DFT results

ZnO (zinc oxide) (P6$_{3}$mc) (wurtzite structure, in uniaxial strain normal to (11-20), lateral lattice held) was studied in r²SCAN (remark: past the first instability in r2SCAN), where its tensile Cauchy stress σ at a strain of 21% equals 27.5 GPa, its tensile Cauchy stress σ at a strain of 24% equals 27.6 GPa and its tensile Cauchy stress σ at a strain of 27% equals 26.9 GPa. An ordered alloy with Au substituting for 1 of 16 W atoms in W (tungsten) (Im-3m) (neutral W15Au cell of symmetry Pm-3m, in tension along [100], other stresses relaxed) was studied in GGA-PBEsol, where its tensile Cauchy stress σ at a strain of 1% equals 3.26 GPa, its tensile Cauchy stress σ at a strain of 2.5% equals 7.64 GPa, its tensile Cauchy stress σ at a strain of 5% equals 13.7 GPa, its tensile Cauchy stress σ at a strain of 7.5% equals 18.0 GPa, its tensile Cauchy stress σ at a strain of 8.8% equals 19.3 GPa and its tensile Cauchy stress σ at a strain of 10% equals 19.9 GPa. Within GGA-PBEsol, TaC (tantalum carbide) (Fm-3m) (in tension along [111], other stresses relaxed) (remark: past the first instability in r2SCAN) is found to have a tensile Cauchy stress σ at a strain of 27.5% of 83.9 GPa, a tensile Cauchy stress σ at a strain of 30% of 84.8 GPa, a tensile Cauchy stress σ at a strain of 32.5% of 84.9 GPa, a tensile Cauchy stress σ at a strain of 35% of 85.1 GPa, a tensile Cauchy stress σ at a strain of 37.5% of 84.8 GPa and a tensile Cauchy stress σ at a strain of 40% of 82.5 GPa. V (vanadium) (Im-3m) (in tension along [111], other stresses relaxed) was studied in GGA-PBEsol, where its tensile Cauchy stress σ at a strain of 12.5% equals 10.8 GPa, its tensile Cauchy stress σ at a strain of 15% equals 14.7 GPa, its tensile Cauchy stress σ at a strain of 17.5% equals 18.4 GPa, its tensile Cauchy stress σ at a strain of 20% equals 21.8 GPa, its tensile Cauchy stress σ at a strain of 22.5% equals 24.9 GPa and its tensile Cauchy stress σ at a strain of 25% equals 27.7 GPa.